Simulation summary

We ran r2SCAN+rVV10 on AgMn(IO3)4 (P-1) and found that its abs(m_spin) on Mn (SOC) is 3.25 μ_B.